{"formula": "BPO4", "sg": "C2221", "xc": "HSE06", "computed Eg (direct) [eV]": 9.00}
{"formula": "Rb2VF6", "sg": "I4/mmm", "xc": "r²SCAN+U fit to orders, Monte Carlo", "Curie temperature from exchange parameters fitted to energies of magnetic configurations [K]": 0.0}
{"formula": "germanane (GeH)", "sg": "P63mc", "xc": "r2SCAN", "cell volume per atom [Å3/atom]": 18.5}
{"formula": "BaV6O12", "sg": "I4/m", "xc": "r²SCAN+U", "remark": "the magnetic order is undecided", "maximum on-site magnetic moment [μ_B]": 1.44, "saturation magnetization [T]": 0.42, "magnetic energy difference ΔE = E_other − EFM (lowest-energy other order) [meV per magnetic atom]": 0.0}
{"formula": "BaAu2SnSe4", "sg": "I222", "xc": "r²SCAN+rVV10", "ρ [g cm⁻³]": 6.97, "cohesion energy [eV per atom]": 3.82}
{"formula": "SrMnGeO5", "sg": "C2/c", "xc": "r²SCAN+U", "cell volume per atom [Å3/atom]": 12.1}
{"formula": "Ba2ClF3", "sg": "P4/nmm", "xc": "PBEsol", "cell volume per atom [Å3/atom]": 20.9}
{"formula": "Mg6MnO8", "sg": "Fm-3m", "xc": "PBEsol+DMFT at 600 K, paramagnetic", "maximum instantaneous local moment along a single axis (DMFT) [μ_B]": 3.20, "largest long-lived local moment along one axis in paramagnetic DMFT [μ_B]": 3.0, "DMFT band gap in the paramagnetic phase [eV]": 3.1}
{"formula": "spinel LiCoNbO4", "xc": "r²SCAN+U", "maximum on-site magnetic moment [μ_B]": 2.59, "saturation magnetization [T]": 0.00, "magnetic energy difference ΔE = E_other − EFM (lowest-energy other order) [meV per magnetic atom]": -1}
{"formula": "double perovskite La2ZnTiO6", "xc": "r2SCAN", "E_f [eV per atom]": -3.27}
{"formula": "Lu2HfN3Cl", "sg": "P-6m2", "xc": "HSE06", "computed Eg (direct) [eV]": 3.04}
{"formula": "LiLaS2", "sg": "Pna21", "xc": "HSE06", "computed Eg (direct) [eV]": 3.12}